First-principles data

| Compound | Symmetry | System | Functional | Remark | max. stable charge state q [e] |
|---|---|---|---|---|---|
| scandium aluminum nitride ScAl7N8 | Cm | Al-site Fe, an ordered alloy, on the 2a site with 4 N neighbours at a mean 1.91 Å | DD-RSH-CAM | a charge may not be stable; this method missed its lab check | 2 |